Simulation summary

[r²SCAN with HSE06 band edges] barium metasilicate (R-3m), phosphorus-for-silicon substitution (PSi), 3b site (0, 0, 0.5), under growth conditions most favorable to the defect: formation energy (charge +1, Fermi level at VBM) = -1.44 eV, formation energy (charge -1, Fermi level at VBM) = 7.39 eV
[DFT-r2SCAN] Hf5Te4 (I4/m): calculated band gap with SOC = 0.00 eV